Simulation summary

compound & space group & system & functional & remark & result \\
\hline
beta-Si3N4 & P63/m & interstitial Au, charge -2, spin 1/2, about Cs symmetry, nucleus: Si with 4 N at 1.78 to 1.89 Å and 1 Si at 2.47 Å, with the most spin, mean of 2 alike & r2SCAN on HSE06 geometries & this charge is never the stable one; the isotropic part lacks core polarization & ²⁹Si a$_{iso}$ -214 MHz; b(²⁹Si) (A∥ = a + 2b) -24.0 MHz \\
low-density a-InGaZnO$_{4}$ (ρ = 5.53 g/cm³) & - & O atom (bonded to 3 In and 1 Ga at 1.93 to 2.43 Å), melt-quench model no. 4, without defects & HSE06 on r2SCAN geometries & such values missed their lab check; a learned potential made the glass & ¹⁷O quadrupole coupling constant (C_Q) 2.96 MHz \\
SnIrZr & P$\bar{6}$2m, No. 189 & r2SCAN lattice parameters and atomic positions & r2SCAN with spin–orbit coupling + Boltzmann transport with a constant relaxation time & the same calculation in r2SCAN missed its lab check on Hall coefficients for a constant mean free path; so anisotropic that a polycrystal's value can lie far from the mean; numerically unsure, as it hardly conducts in one direction & ordinary Hall coefficient for B ∥ a and ω$_{cτ}$ ≪ 1 at 295 K (R$_{H}$ < 0 for electrons) 12.6 ×10⁻¹⁰ m³/C; ordinary Hall resistivity per unit field ρ$_{H}$/B at 295 K for weak B along c (negative for electron-like conduction) 113 ×10⁻¹⁰ m³/C; orientationally averaged weak-field ordinary Hall coefficient at 295 K 46.2 ×10⁻¹⁰ m³/C \\
4H-SiC(0001), with one OH on each top Si atom & - & ordered monolayer of the silanetriol C8H20O3Si (O-H* + R-Si(OH)3 → O-Si(OH)2R* + H2O, R = octyl), 3.49 molecules per nm², 2 per cell & optB88-vdW on rev-vdW-DF2 geometries & not checked against measurements; on the hexagonally stacked one of this polytype's two terraces; the silanes aren't cross-linked & monolayer formation energy per molecule from the uncoated substrate and the vapor (negative values favorable) -1.29 eV \\
Si2H6 adsorbed on Si-terminated HfSi(210) (axes b < c < a) & - & - & r2SCAN+rVV10//rev-vdW-DF2 & the same calculation in rev-vdW-DF2 missed its lab check on binding energies & ΔG of adsorption at 200 °C and a pressure of 10 Pa, harmonic adsorbate model -0.48 eV; ΔG of adsorption at 300 °C and a pressure of 10 Pa, harmonic adsorbate model -0.21 eV; ΔG of adsorption at 400 °C and a pressure of 10 Pa, harmonic adsorbate model 0.06 eV \\
baddeleyite (zirconium(IV) oxide) & - & N$_{\mathrm{i}}$ center, ground-state configuration along the migration path & GGA-PBEsol & not checked against measurements & lowest principal elastic dipole moment at charge +3 and E$_{F}$ = E$_{v}$ (positive sign: defect expands the lattice) 1.3 eV; middle of the three eigenvalues of the elastic dipole P, charge state q = +3, Fermi level pinned at the VBM, P > 0 for expansion 8.7 eV; P$_{1}$ in the +3 charge state for E$_{F}$ = E$_{v}$ (elastic dipole principal values ordered P$_{1}$ ≥ P$_{2}$ ≥ P$_{3}$, positive for dilatation of the crystal) 16.0 eV \\
pre-reaction complex of the gas-phase insertion PtCl₂(CO)₂ + SiF₂ → Pt(SiClF₂)Cl(CO)₂ & - & in the singlet electronic state & PW6B95-D3(BJ)//ωB97X-D3(BJ) & not checked against measurements & 298 K enthalpy referenced to the isolated reactants -30.6 kJ mol⁻¹ \\
an intermediate of the gas-phase ligand exchange Rh(Me-amd)(CO)2 + BH3 → RhH(CO)2 + BH2N(C(CH3)(NCH3))(CH3) & - & singlet, with both the old and the new bonds; Me-amd: N,N'-dimethylacetamidinate & ωB97X-D3(BJ) & - & interatomic distance R(Rh-N) for the bond cleaved during the reaction 2.06 Å; bond order (Mayer) of the Rh–N bond broken on going from reactants to products 0.38; interatomic distance R(B-H) for the bond cleaved during the reaction 1.29 Å; bond order (Mayer) of the B–H bond broken on going from reactants to products 0.71; Rh–H distance (bond formed in the reaction) 1.88 Å; Mayer bond order of the new Rh–H bond made by the reaction 0.27 \\
the aqueous reaction H2O + Si(OH)3(OSiH3) → SiH3(OH) + Si(OH)4 & - & undissociated molecules at 1 mol/L in pure water, no explicit solvent & ωB97M-V/C-PCM//B3LYP-D4 & checked against only a few measurements & free energy of reaction ΔG$_{r}$ (T = 25 °C) 5.4 kJ mol⁻¹ \\
the gas-phase oxidative addition Pt(CH3)2 + CH3OH → PtH(CH3O)(CH3)2 & - & - & transition-state theory with Eckart tunneling on ωB97M-V//ωB97X-D3(BJ) & this method missed its lab check on rates; may be far slower at low pressure & decadic logarithm of the fraction of reactive collisions in the infinite-pressure limit at 100 °C -15.0; decadic logarithm of the fraction of reactive collisions in the infinite-pressure limit at 200 °C -12.9; decadic logarithm of the fraction of reactive collisions in the infinite-pressure limit at 300 °C -11.5; decadic logarithm of the fraction of reactive collisions in the infinite-pressure limit at 400 °C -10.5 \\
the reaction CH3CH2OH* → CH2CH2OH* + H* on Rh(111) precovered with 6.0 Cl per nm² & - & 1.01 nm² cell & r2SCAN+rVV10//rev-vdW-DF2 & the same calculation in rev-vdW-DF2 missed its lab check on clean surfaces' barriers; the slab's lower magnetic state isn't used & activation energy from the adsorbed reactant 0.83 eV; activation energy of the reverse reaction from the separately adsorbed products 0.54 eV; E$_{TS}$(covered) − E$_{TS}$(clean), both relative to the gas phase 0.13 eV \\
isolated neutral Ne–In atom pair & - & ΔE = E$_{pair}$ − ΣE_atom, lowest electronic state identified & scalar-relativistic MP2 & not checked against measurements & E$_{int}$ at R = 0.5 Å 974.7 eV; E$_{int}$ at R = 0.6 Å 550.9 eV; E$_{int}$ at R = 0.7 Å 330.3 eV; E$_{int}$ at R = 0.8 Å 208.5 eV; E$_{int}$ at R = 0.9 Å 136.0 eV; E$_{int}$ at R = 1 Å 88.50 eV \\
isolated neutral S–Cl atom pair & - & lowest state identified, spin-unrestricted SCF & scalar-relativistic r2SCAN & - & expectation value of S² at a separation of 1.6 Å 0.76; expectation value of S² at a separation of 1.8 Å 0.76 \\
NiSi & Pmmn & (100) top surface, current along [010], single crystal with fully diffuse surfaces, with the a axis shorter than b & r2SCAN + a Boltzmann size-effect model & not checked against measurements; its bulk resistivity comes from a calculation that missed its lab check & thin-film resistivity at 295 K and 5 nm thickness 21.7 micro-ohm cm; thin-film resistivity at 295 K and 10 nm thickness 16.7 micro-ohm cm; thin-film resistivity at 295 K and 20 nm thickness 13.8 micro-ohm cm \\
Pca2₁ ZrO$_{2}$ with 6.25% Ga on cation sites, compensated by vacancies on 1.56% of O sites & - & stress-free, Zr$_{30}$Ga$_{2}$O$_{63}$ SQS supercell, one configuration & GGA-PBEsol & - & direction-averaged clamped-strain static permittivity 29.5; ε$_{11}$^S (static, a = long axis) 22.6; static relative permittivity ε$_{r}$ along the b axis at constant strain 29.5; clamped static relative permittivity along the polar axis c 36.4 \\
the reaction MoO2Cl2* → MoO2Cl* + Cl* on Mo(111) & - & - & harmonic transition-state theory on rev-vdW-DF2 & this method missed its lab check on barriers; the barrier may be too low, as DFT didn't follow the whole path; it probably has a faster way to split & 200 °C forward rate constant, log10(k/s⁻¹) 12.0; 300 °C forward rate constant, log10(k/s⁻¹) 12.2; 400 °C forward rate constant, log10(k/s⁻¹) 12.3; log10 of the reverse rate constant in s⁻¹ at 300 °C, per site at unit coverages 6.0; common logarithm of the reaction probability per molecule striking the surface from the gas at 300 °C 0.0 \\
otherwise H-terminated Ge(001)-(2×1) & - & reaction SiH3* + H* → SiH2* + H2(g) (elimination from an adsorbed fragment; the group's H leaves with the other site's H) at neighbouring atoms of two dimers in one row (Ge-SiH3 and Ge-H), 2.56 nm² surface cell & RPBE//r2SCAN+rVV10 & not checked against measurements; may be too high, as the path was followed without spin; the path's product lies well above the lowest & reverse barrier from the adsorbed products 0.33 eV \\
acidic hydrolysis of Si(OCH$_{3}$)$_{2}$(CH$_{2}$CH$_{2}$CH$_{3}$)-OCH$_{3}$ at the Si-O bond by H$_{3}$O⁺ in aqueous solution & - & 3 additional explicit H₂O, etchant at 1 mol L⁻¹, associative reaction path & ωB97M-V/SMD//B3LYP-D4 & this method missed its lab check; probably too high, as the hydronium must stay beside the bond & free energy of the pre-reaction complex with respect to the isolated reactants at 25 °C 23.4 kJ mol⁻¹; Gibbs free energy change at 25 °C from the separated reactants to transition state 1 (Si-O bond-forming step) 83.1 kJ mol⁻¹; Gibbs energy of the addition intermediate at 25 °C measured from the isolated reactants 71.1 kJ mol⁻¹; relative Gibbs energy of TS2 (Si-O cleavage and H transfer, 25 °C, separated reactants = 0) 74.5 kJ mol⁻¹; G$_{rel}$ of the product complex (25 °C, reference: infinitely separated reactants) 25.5 kJ mol⁻¹ \\
AlN (aluminium nitride) & - & O$_{\mathrm{N}}$ center, charge 0, spin 1/2, about Cs symmetry, nucleus: Al with 4 N at 1.89 to 1.92 Å, 2.95 Å from the atom with the most spin & HSE & this charge is never the stable one & e²qQ/h of ²⁷Al -2.55 MHz; asymmetry parameter η 0.49; Voronoi atomic spin population ρ 0.056 electrons; spin-up minus spin-down s occupation in the atom's PAW sphere -0.001 electrons; p contribution to the site's PAW-sphere spin magnetisation 0.004 electrons; N$_{d}$↑ − N$_{d}$↓ in the atom's PAW sphere 0.006 electrons \\
MoO$_{2}$Cl$_{2}$ on pristine cubic (bixbyite) Y$_{2}$O$_{3}$(111) & - & non-dissociative adsorption, θ = 0.52 nm⁻² & ωB97M-V//r2SCAN+rVV10 & not checked against measurements; partly dissociated, with a bond stretched by over 18%; at best metastable, as a reacted form is lower in r2SCAN+rVV10 & adsorption energy E$_{ads}$ (negative = exothermic) -3.38 eV \\
the gas-phase dissociative electron attachment e⁻ + Ta(NtBu)(OH)2 → Ta(NtBu)(OH)⁻ + OH & - & - & ωB97M-V//ωB97X-D3(BJ) & not checked against measurements & 0 K thermochemical limit for the reaction 4.51 eV \\
the reaction SiH3N(CH3)2* → N(CH3)2* + SiH3* on Si-terminated C54-TiSi2(111) & - & - & optB88-vdW//rev-vdW-DF2 & the same calculation in rev-vdW-DF2 missed its lab check; only an estimate, as no saddle converged & activation energy from the adsorbed reactant 0.32 eV; E$_{TS}$ relative to the gas-phase reactant -0.64 eV \\
ordered Hf$_{0.5}$Zr$_{0.5}$O$_{2}$ & P2$_{1}$, No. 4 & W$_{\mathrm{Hf}}$ center, alloy with ordered site occupancies & r2SCAN with HSE06 band edges & such peaks were too low in GaN & peak emission energy E$_{em}$ for hole capture at charge +1 (if radiative) 2.22 eV \\
bare Ir(111) & - & surface Ir atom (bonded to H and 9 Ir, and to C of the adsorbate; 0.1 Å above the adsorbate-free surface's top heavy atom) beside intact adsorbed (1,3-cyclohexadiene)(methylcyclopentadienyl)iridium, coverage 0.98 per nm² & RPBE ΔSCF on r2SCAN+rVV10 geometries & its lab check passed, but had no case like this; partly dissociated, with a bond stretched by over 18% & E$_{B}$(Ir 4f7/2) (E$_{F}$ = 0, calibrated to one experimental line) 60.58 eV; Ir 4f7/2 binding energy shift relative to the substrate peak -0.23 eV \\
vacancy-compensated Sb-doped Hf$_{0.5}$Zr$_{0.5}$O$_{2}$ (monoclinic, P21/c) with 6.25% Sb on cation sites and 1.56% vacancies on O sites & - & stress-free, Hf$_{15}$Zr$_{15}$Sb$_{2}$O$_{63}$ SQS supercell, one configuration & HSE & not checked against measurements & calculated band-gap energy (counting any defect levels) 3.2 eV \\
exchange reaction H$_{2}$O$_{2}$ + [WO$_{3}$(OH)]⁻ ⇌ H$_{2}$O + [WO$_{2}$(O$_{2}$)(OH)]⁻ in aq. solution & - & ligand, in any protonation state: peroxide & ωB97M-V/SMD//B3LYP-D4 with 12 explicit outer waters plus a DLPNO-CCSD(T) correction found without them & not checked against measurements, and ωB97M-V/SMD's mean absolute error on binding constants is 1.8 log units & logarithm of the equilibrium constant (log_10 K) at 25 °C 3.7 \\
gas-phase electron-impact dissociative ionization e + CFI → CI⁺ + F + 2e & - & - & ωB97M-V//ωB97X-D3(BJ) & - & 0 K thermochemical limit for the reaction 13.59 eV \\
electron-attachment-induced fragmentation of vapor-phase MoF$_{2}$ into MoF⁻ and neutral F & - & - & ωB97M-V//ωB97X-D3(BJ) & not checked against measurements; a ground state's spin is unsure & 0 K thermochemical limit for the reaction 4.38 eV \\
gas-phase reaction ZrCpCl3 → ZrCpCl2 + Cl & - & - & PBE0-D3(BJ) & - & R(Zr-Cl_LG) in the reactant, LG = leaving group 2.355 Å; Wiberg-Mayer bond order to the leaving group (total) 0.98; relaxed force constant of the breaking bond 215 N/m; total Bader charge of the departing ligand in the reactant complex -0.63 e; electronic bond dissociation energy without fragment relaxation 495 kJ mol⁻¹ \\
reaction of HCl with GeH$_{2}$(SiH$_{3}$)–SiH$_{3}$ (model compound for SiGe) that cleaves the Ge–Si linkage in aqueous solution & - & reactants plus 3 explicit H2O, preformed etchant complex conc. 1 M, direct non-adduct route & PBE0-D3(BJ)/SMD//B3LYP-D4 & this method missed its lab check & free energy of the pre-reaction complex with respect to the isolated reactants at 25 °C 29.8 kJ mol⁻¹; Gibbs energy of activation Δ‡G at 25 °C referenced to the separated reactants (Ge–Cl bond making, Ge–Si bond breaking, hydrogen transfer) 151.7 kJ mol⁻¹; G$_{rel}$ of the product complex (25 °C, reference: infinitely separated reactants) 21.2 kJ mol⁻¹ \\
bare W(110) slab & - & reaction [C8H20NSi]* + Hf(NMe2)4 → NMe2* + [C8H20NSi]Hf(NMe2)3* (Hf(NMe2)4 = tetrakis(dimethylamido)hafnium) at a full inhibitor layer of butyl(dimethylamino)dimethylsilane (bound by SiMe2(nBu)(NMe2) → SiC8H20N* + ½ H2; 2.0 per nm²), less one molecule per cell,, 1.48 nm² supercell & optB88-vdW//r2SCAN+rVV10 & not checked against measurements; an unconfirmed saddle & apparent activation energy relative to the separated reactants 1.22 eV; reaction barrier from the adsorbed state 2.26 eV \\
a Si dangling bond (backed by two Si and one O) near the interface of HfO2/SiO2 on Si(001) & - & 0.5 Å into the Si from interface 4, the lower (001) face of Si against SiO2, total charge 0, reaction: Si-H + H′2 → Si-H′ + HH′ & r²SCAN & one path at one site in one model; the reactants have a lower arrangement; the same calculation in HSE06 missed its lab check & energy of the initial state with respect to a lone neutral passivated site and a free H$_{2}$ molecule 0.51 eV \\